Simulation summary

[VASP (PBEsol)] GaSe, doped with 10^18.25 cm⁻³ Cd, grown at 650 °C with anion share 1 (remark: in holes, at the solubility limit): log₁₀(doping limit/cm⁻³) = 17.45
[HSE (33% exchange) defect energies with mass action] CdTe, doped with 10^18.3 cm⁻³ Li, grown at 1000 °C with anion share 0.3 (remark: in holes, at the solubility limit): log₁₀(doping limit/cm⁻³) = 17.44
[HSE06 defect energies in mass action] MoSe2, doped with 10^16.77 cm⁻³ Nb, grown at 440 °C with anion share 0 (remark: in holes, at the solubility limit): log₁₀(doping limit/cm⁻³) = 18.50
[VASP (PBEsol with hybrid band edges)] GaAs, doped with 10^18.8 cm⁻³ Zn, grown at 475 °C with anion share 0.7 and 10^−1 bar of hydrogen, annealed at 475 °C (remark: in holes, at the solubility limit): log₁₀(doping limit/cm⁻³) = 19.38